- gaseous SiEt4: PBE0-D3(BJ) r(Si-C) between the central atom and the ligand 1.884 angstrom, IAO partial charge of the central Si atom 1.14 e, q(Si) of the central atom from Bader analysis 2.81 e
- intermediate in the aqueous cleavage of the Si-C bond of Si(OH)2F-CH3 (a cluster model of a low-k organosilicate) by acid hydrolysis with H3O⁺, 3 further explicit waters, etchant at 1 mol/L, associative path; at this point: adduct: B3LYP-D4/C-PCM Si–C distance to the leaving group 1.855 angstrom
- intermediate in the aqueous cleavage of the Si-C bond of Si(OH)3-CH2CH2SiH3 (a cluster model of SiC or SiCO) by F⁻, 3 further explicit waters, etchant at 1 mol/L, associative path; at this point: adduct: B3LYP-D4/C-PCM Si–C distance to the leaving group 1.884 angstrom, Si-F bond length (entering group) 1.856 angstrom, entering group–reaction centre–leaving group bond angle 89 deg